Computed values

Calculations on BAs (F-43m) with C on 6.25% of the As sites (2.3×10²¹ cm⁻³) (periodic array of neutral dopants, at the undoped r2SCAN lattice, no spin-orbit coupling) with DFT-r2SCAN (remark: the same calculation in HSE06 missed its lab check) yield an optical effective mass (undoped host with as many holes in rigid bands) of 0.379 m_e and a unscreened plasma energy (undoped host with as many holes in rigid bands) of 2.88 eV. Calculations on F-43m SiGe with [Zn_Ge] = 1.5×10²¹ cm⁻³ (6.25% of Ge sites) (chemically ordered alloy, periodic neutral impurities, r2SCAN lattice of the undoped host, spin-orbit coupling neglected) with LAK on r2SCAN geometries (remark: the same calculation in HSE06 missed its lab check) yield an optical effective mass (undoped host with as many holes in rigid bands) of 0.405 m_e and a unscreened plasma energy (undoped host with as many holes in rigid bands) of 3.16 eV. Calculations on Si3Ge (space group P-4m2) in which Sb replaces 1.04% of the Si atoms (3.8×10²⁰ cm⁻³) (ordered alloy host, neutral dopants in a periodic supercell, site with 2 Si and 2 Ge neighbors, lattice fixed at undoped r2SCAN values, C_2v site, without spin-orbit coupling) with DFT-r2SCAN (remark: the same calculation in HSE06 missed its lab check; another form is close in energy, and other methods may prefer it; the sampled k-points may miss some valleys) yield an optical effective mass (undoped host with as many electrons in jellium) of 0.432 m_e and a unscreened plasma energy (undoped host with as many electrons in jellium) of 1.10 eV. With HSE06 on r2SCAN geometries, we obtain for silicon-doped BAs (F-43m) with a dopant concentration of 5.7×10²⁰ atoms/cm³ (1.56% of the arsenic replaced) (neutral dopants arranged periodically, fixed undoped r2SCAN cell, without spin-orbit interaction) (remark: this method missed its lab check) an optical effective mass (undoped host with as many holes in rigid bands) of 0.334 m_e and a unscreened plasma energy (undoped host with as many holes in rigid bands) of 1.53 eV. Calculations on germanium-doped c-BN (F-43m) (Ge on 1.56% of B sites, 1.3×10²¹ Ge atoms per cm³) (neutral dopants arranged periodically, fixed undoped r2SCAN cell, without spin-orbit interaction) with HSE06 on r2SCAN geometries (remark: this method missed its lab check) yield an optical effective mass (undoped host with as many electrons in rigid bands) of 0.407 m_e and a unscreened plasma energy (undoped host with as many electrons in rigid bands) of 2.12 eV. Calculations on Si3Ge (space group P-4m2) in which As replaces 1.04% of the Si atoms (3.8×10²⁰ cm⁻³) (ordered alloy host, neutral dopants in a periodic supercell, site with 2 Si and 2 Ge neighbors, lattice fixed at undoped r2SCAN values, C_2v site, without spin-orbit coupling) with LAK on r2SCAN geometries (remark: the same calculation in HSE06 missed its lab check; another form is close in energy, and other methods may prefer it) yield an optical effective mass (undoped host with as many electrons in rigid bands) of 0.440 m_e and a unscreened plasma energy (undoped host with as many electrons in rigid bands) of 1.09 eV. Calculations on carbon-doped BP (F-43m) with a dopant concentration of 6.7×10²⁰ atoms/cm³ (1.56% of the boron replaced) (neutral dopants arranged periodically, fixed undoped r2SCAN cell, without spin-orbit interaction) with HSE06 on r2SCAN geometries (remark: this method missed its lab check) yield an optical effective mass (undoped host with as many electrons in rigid bands) of 0.371 m_e and a unscreened plasma energy (undoped host with as many electrons in rigid bands) of 1.58 eV. Calculations on cubic SrTiO3 (Pm-3m) with Y on 3.7% of the Sr sites (6.2×10²⁰ cm⁻³) (periodic array of neutral dopants, at the undoped r2SCAN lattice, no spin-orbit coupling) with LAK on r2SCAN geometries (remark: the same calculation in HSE06 missed its lab check; forms that distort the whole host were lower) yield an optical effective mass (undoped host with as many electrons in rigid bands) of 0.748 m_e and a unscreened plasma energy (undoped host with as many electrons in rigid bands) of 1.07 eV. Calculations on Si3Ge (space group P-4m2) in which Bi replaces 3.12% of the Ge atoms (3.8×10²⁰ cm⁻³) (chemically ordered alloy, periodic neutral impurities, r2SCAN lattice of the undoped host, spin-orbit coupling neglected) with DFT-r2SCAN (remark: the same calculation in HSE06 missed its lab check; the sampled k-points may miss some valleys) yield an optical effective mass (undoped host with as many electrons in jellium) of 0.432 m_e and a unscreened plasma energy (undoped host with as many electrons in jellium) of 1.10 eV. With LAK on r2SCAN geometries, we obtain for carbon-doped BP (F-43m) with a dopant concentration of 6.7×10²⁰ atoms/cm³ (1.56% of the phosphorus replaced) (neutral dopants arranged periodically, fixed undoped r2SCAN cell, without spin-orbit interaction) (remark: the same calculation in HSE06 missed its lab check) an optical effective mass (undoped host with as many holes in rigid bands) of 0.398 m_e and a unscreened plasma energy (undoped host with as many holes in rigid bands) of 1.52 eV. Calculations on beryllium-doped BAs (F-43m) with a dopant concentration of 5.7×10²⁰ atoms/cm³ (1.56% of the boron replaced) (neutral dopants arranged periodically, fixed undoped r2SCAN cell, without spin-orbit interaction) with LAK on r2SCAN geometries (remark: the same calculation in HSE06 missed its lab check) yield an optical effective mass (undoped host with as many holes in rigid bands) of 0.338 m_e and a unscreened plasma energy (undoped host with as many holes in rigid bands) of 1.53 eV. With LAK on r2SCAN geometries, we obtain for InAlP2 (P-4m2) with 1.56% Te substitution for P (3.4×10²⁰ cm⁻³) (chemically ordered alloy, periodic neutral impurities, r2SCAN lattice of the undoped host, spin-orbit coupling neglected) (remark: the same calculation in HSE06 missed its lab check; the sampled k-points may miss some valleys) an optical effective mass (undoped host with as many electrons in jellium) of 0.453 m_e and a unscreened plasma energy (undoped host with as many electrons in jellium) of 1.02 eV. Calculations on AlSb (F-43m) with Si on 3.12% of the Sb sites (5.4×10²⁰ cm⁻³) (periodic array of neutral dopants, at the undoped r2SCAN+rVV10 lattice, no spin-orbit coupling) with DFT-r2SCAN (remark: the same calculation in HSE06 missed its lab check) yield an optical effective mass (undoped host with as many holes in rigid bands) of 0.417 m_e and a unscreened plasma energy (undoped host with as many holes in rigid bands) of 1.33 eV. Calculations on InAlP2 (P-4m2) containing 1.4×10²¹ Si atoms/cm³ in place of 12.5% of the In atoms (chemically ordered alloy, periodic neutral impurities, r2SCAN lattice of the undoped host, spin-orbit coupling neglected) with LAK on r2SCAN geometries (remark: the same calculation in HSE06 missed its lab check; the sampled k-points may miss some valleys) yield an optical effective mass (undoped host with as many electrons in jellium) of 0.490 m_e and a unscreened plasma energy (undoped host with as many electrons in jellium) of 1.96 eV. Calculations on F-43m GaP with [Sn_Ga] = 1.5×10²¹ cm⁻³ (6.25% of Ga sites) (neutral dopants arranged periodically, fixed undoped r2SCAN cell, without spin-orbit interaction) with HSE06 on r2SCAN geometries (remark: this method missed its lab check) yield an optical effective mass (undoped host with as many electrons in rigid bands) of 0.411 m_e and a unscreened plasma energy (undoped host with as many electrons in rigid bands) of 2.28 eV. With HSE06 on r2SCAN geometries, we obtain for sulfur-doped AlP (F-43m) with a dopant concentration of 3.8×10²⁰ atoms/cm³ (1.56% of the phosphorus replaced) (neutral dopants arranged periodically, fixed undoped r2SCAN cell, without spin-orbit interaction) (remark: this method missed its lab check) an optical effective mass (undoped host with as many electrons in rigid bands) of 0.375 m_e and a unscreened plasma energy (undoped host with as many electrons in rigid bands) of 1.18 eV.